the study of doping limits (r2SCAN+rVV10, against HSE06's band edges) predicts that CdAg2GeTe2Se2 in C2 has an n-type doping limit below the CBM of 0.26 eV and a lowest Fermi level attainable by p-type doping, referenced to the VBM of 0.21 eV.

the study of doping limits (r2SCAN, against HSE06's band edges) gives Hf4Au3Na2K3O12 in C2/m an n-type doping limit below the CBM of 3.82 eV.

the study of doping limits (r2SCAN, against HSE06's band edges) predicts that 4H-aluminum nitride has an n-type doping limit below the CBM of -0.65 eV and a lowest Fermi level attainable by p-type doping, referenced to the VBM of 0.39 eV.

the study of doping limits (r2SCAN+rVV10, against HSE06's band edges) predicts that SnNa4Se4 in P-42_1c has an n-type doping limit below the CBM of 0.01 eV.